compound	space group	functional	result	measured
GdMg3Ag4	Im-3m, cubic	r2SCAN meta-GGA	density 6.79 g/cm³; energy above competing phases 124 meV/atom; cohesive energy 2.69 eV/atom; states at Fermi level 0.51 per eV per atom	-
Ti2NbRu	Fm-3m	r2SCAN meta-GGA	density 7.69 g/cm³; cohesive energy 5.78 eV/atom; states at Fermi level 1.307 per eV per atom	-
NaCl-type ScSe	-	DFT (PBE)	density 5.01 g/cm³; energy above competing phases 37 meV/atom; cohesive energy 4.97 eV/atom; states at Fermi level 0.64 per eV per atom	-
Cs4CrSiP4	P2/m, monoclinic	r2SCAN+rVV10	density 3.78 g/cm³; energy above competing phases 31 meV/atom; cohesive energy 3.15 eV/atom	-
FeI2	Ibam, orthorhombic	r2SCAN+rVV10	density 4.80 g/cm³; cohesive energy 2.96 eV/atom	FeI2 (P-3m1): density 5.32 g/cm³, cohesive energy 2.47 eV per atom (heats of formation)
Mn4NCl5	R3	r2SCAN+U+rVV10	density 3.35 g/cm³	-
KCrTe	P4/nmm	r2SCAN+rVV10	density 4.20 g/cm³; energy above competing phases 141 meV/atom; cohesive energy 3.01 eV/atom	-
RbAuSb	Cmcm, orthorhombic	r2SCAN meta-GGA	density 6.23 g/cm³; cohesive energy 2.75 eV/atom	-
cubic TlMnCl3	-	r2SCAN meta-GGA	density 4.85 g/cm³; energy above competing phases 8 meV/atom; cohesive energy 3.31 eV/atom	TlMnCl3 (phase not stated): density 4.74 g/cm³ (297 K, immersion in n-dodecane)
WCoB	Pnma, orthorhombic	DFT (PBEsol)	density 14.02 g/cm³; states at Fermi level 0.21 per eV per atom	density 13.69 g/cm³
ZnHf3P2N8	R-3m, rhombohedral	r2SCAN meta-GGA	density 8.55 g/cm³; cohesive energy 5.62 eV/atom; states at Fermi level 0.16 per eV per atom	-
SCl2	P21, monoclinic	r2SCAN+rVV10	density 2.20 g/cm³; energy above competing phases 66 meV/atom; cohesive energy 2.15 eV/atom	-
perovskite KMgF3	Pm-3m	r2SCAN meta-GGA	density 3.17 g/cm³; energy above competing phases -24 meV/atom; cohesive energy 4.62 eV/atom	density 3.151 g/cm³ (perovskite, single crystal, 298 K, bulk density)
TiCl2F	Immm	r2SCAN+U	density 2.67 g/cm³; energy above competing phases -39 meV/atom	-
Mn2GeRuO6	R3, rhombohedral	r2SCAN+U	density 6.07 g/cm³; energy above competing phases 107 meV/atom; states at Fermi level 0.39 per eV per atom	-
C3PO2	P1, triclinic	r2SCAN+rVV10	density 2.37 g/cm³; cohesive energy 6.33 eV/atom; states at Fermi level 0.001 per eV per atom	-